DFT results

Formula; Symmetry; Functional; Mass per unit volume [g/cc]; Cohesion energy [eV atom⁻¹]; experimental value
LaCuS2; P21/c; r²SCAN+rVV10; 5.42; 5.34; density 5.3 g/cm³ (monoclinic, single crystal, X-ray density)